First-principles data

Calculations on Ba₃SrMg₂Si₄O₁₄ (space group Cm, No. 8) with DFT-r2SCAN yield a powder d of 0.18 pm/V, a largest d with pump and harmonic polarised alike of 0.27 pm/V and a Miller ratio of 0.032 pm/V.
With r2SCAN and r2SCAN+rVV10, we obtain for Hg₃BeTe₄ (space group I4̄2m, No. 121) a static dielectric constant of 19.
Calculations on electrons as charge carriers in BaP₄Te₂ (space group Pnma, No. 62) with HSE06 + spin-orbit coupling yield a highest power factor over relaxation time (with a coefficient of at least 100 microvolt per K, 300 K) of 3.5 ×10¹⁰ W/(m K² s).
With r2SCAN+U, we obtain for Sr₆Ni₅O₁₅ (space group R32, No. 155) a rms displacement along one axis at 0 K (Sr) of 0.041 Å, a rms displacement along one axis at 0 K (Ni) of 0.036 Å and a rms displacement along one axis at 0 K (O) of 0.057 Å.